Computed values

According to RPBE ΔSCF on r2SCAN+rVV10 geometries, an Al atom (in CH3AlCl; bonded to C and Cl, and to 3 Ru of the surface) of reacted AlMeCl2 (split into CH3AlCl (on Ru) and Cl (on Ru)) on clean Ru(0001) (coverage 0.99 per nm²) (remark: its lab check passed, but had no case like this; its calibration, in a metal, may not carry over; other products may be lower) has an Al 2p3/2 core-level binding energy (CLBE, Fermi-level reference, aligned to one measured peak) of 72.48 eV.
According to LAK on r2SCAN geometries, an In atom (bonded to 5 O and 1 H; to 5 O without the defect; 1.93 Å from the defect) at an O vacancy holding two H (charge 0; as one H on metal and a hydroxyl; the missing O was bonded to 3 In; nearest metals In at 2.0 Å, In at 2.1 Å, In at 2.3 Å, Zn at 3.0 Å and Zn at 3.2 Å) in amorphous InGaZnO4 (remark: such values missed their lab check, which had only other elements; a learned potential made the glass; it may ionize in a larger cell; includes a lasting rearrangement of the glass) has a ¹¹⁵In quadrupolar coupling constant C_Q of 170 MHz.
At the r2SCAN molecular dynamics level, the recoil ejection of HCl from the surface of α-quartz SiO2(0001) with 9.7 geminal silanols per nm², then modified (added HCl: 0.7 per nm²) (kick along the outward normal to the group HCl as a whole, which has no covalent bonds to the surface and whose Cl is outermost, 1.44 nm² cell at 0 K, one trajectory after a recoil of 0.4004 eV) shows a peak force opposing HCl ejection of 0.31 eV/Å, an upward displacement of the HCl at maximum restoring force of 0.580 Å, a HCl exit angle relative to the normal as it clears the surface of 22 deg, an in-plane centre-of-mass kinetic energy of the HCl group as it comes free of 0.01 eV, a ro-vibrational KE of HCl upon detachment from the surface of 0.01 eV and a substrate kinetic energy as HCl escapes from the surface of 0.08 eV.